Simulation summary

Within rev-vdW-DF2, the reaction Ti(CH3)2* + H* → Ti(CH3)* + CH4* on Si-terminated TiSi(210) (axes b < c < a) (remark: the saddle is only one stage's, and another may be higher; DFT didn't follow the whole path) is found to have a Ti-C separation at the saddle point for the dissociating bond of 2.26 Å, a forming C-H bond distance at the TS of 1.41 Å, a magnitude of the imaginary frequency at the transition state in the rigid-slab approximation of 944 1/cm, a Bader charge on the adsorbate in the transition state (net) of 0.11 e and a ΔE_ZPE‡ for the forward reaction of 0.01 eV.